Simulation summary

Formula & Symmetry & lab value & Theory & a-axis lattice constant [angstrom] \\
\hline
thallium chloride & Pm-3m & a = 3.83 Å (CsCl type, 298 K) & SCAN & 3.819 \\